Simulation summary

a-Si$_3$N$_4$ surface at coverages of 4.3 nm⁻² for NH$_2$ and 4.3 nm⁻² for NH, N atom (bonded to 2 C and Zr, and to Si of the surface) of intact adsorbed ZrCp(NMe2)3, θ = 0.86 nm⁻² | r2SCAN on r2SCAN+rVV10 geometries (remark: one small patch, and a learned potential made the glass; the surface is metastable, as it has a lower form; partly dissociated, with a bond stretched by over 18%; a bond of the surface opens) | Bader charge of N (ground state) -1.52 e | Bader charge of N (with the core hole, counting its charge) -1.33 e | adsorbate's gain of Bader electrons with the core hole (which overstates the charge transfer) 0.17